According to PBEsol+D3, BaSrCdPBi(110) (No. 36) (13.3 Å thick) has an electron affinity of 2.28 eV.

At the DFT-r2SCAN level, Hf2NiSi2(100) (No. 127) (6.1 Å thick) shows a surface energy of 2.10 J/m².

According to DFT-PBEsol, RhPdAgIn (No. 216) has a lowest optical phonon at the zone centre (negative if imaginary) of 143.8 cm⁻¹.

At the HLE17 level, VIrAl2 (No. 225) shows a net moment of 0.77 μB per atom.

At the HISS level, Sr4CaO5(110) (No. 87) (16.9 Å thick) shows an electron affinity of 0.78 eV.

At the optB88-vdW level, the neutral point defect v_O (site 1 of 2) in strontium aluminum niobate (No. 87) (40-atom supercell, referenced to the pure elements) (remark: doubtful: it includes the strain energy of another functional's geometry) shows a defect formation energy of 7.02 eV.

At the SOGGA level, Sc2CoGa(110) (No. 225) (4.5 Å thick) (remark: not the ground state) shows a net moment of 0.00 μB per atom.

According to PBEsol+SOC, Cd substituting for Ge in alpha-quartz GeO2 (P3121) (1 in 9) has a net spin moment of the cell of 1.998 μB, a largest spin moment on one atom of 0.550 μB and a largest orbital moment on one atom, in size of 0.018 μB.

At the optB88-vdW level, Pb substituting for Fe (4-fold site) in Fe5B2Si (Fmmm) (1 in 20) (remark: doubtful: it includes the strain energy of another functional's geometry) shows a substitution energy of 6.85 eV.

According to DFT-r2SCAN, Ca3PBr2Cl (No. 123) has a mean electron mass of 0.43 electron masses.

According to HISS, Mg2SSe(110) (No. 122) (6.1 Å thick) has a computed smallest direct gap of 4.210 eV.

According to DFT-HSE06, a thin (11-20)-oriented layer of NiAuIn2 (thickness ≈ 8 Å) has a density of states within about 0.2 eV of the Fermi level of 0.316 states/eV per atom.